Computed values

Calculations on a 2D slab of BiSbTe₃ in P2/m, #10 (2 layers thick) with PBE+D3 yield a VBM depth below vacuum of 4.20 eV.

Calculations on the (0 1 0) face of ordered Sr₀.₆Ca₀.₄O in C2/m, #12 (7.0 Å thick) with DFT (LDA) yield a VBM depth below vacuum of 3.65 eV.